First-principles data

Q: What does Boltzmann equation in r2SCAN give for BaW2O12P2 (space group P21/c)?
A: The share of the lattice thermal conductivity that is tunnelling between modes at 300 K by the Boltzmann equation in r2SCAN is 8.70 %, the ratio of the best direction's lattice thermal conductivity to the worst's at 300 K by the Boltzmann equation in r2SCAN is 2.15, the lattice thermal conductivity in its worst direction at 300 K by the Boltzmann equation in r2SCAN is 2.09 W/(m K), the mean width of the phonons, as a share of their frequency, at 300 K by the Boltzmann equation in r2SCAN is 1.61 % and the mean lattice thermal conductivity in r2SCAN at 300 K is 2.9 W/(m K).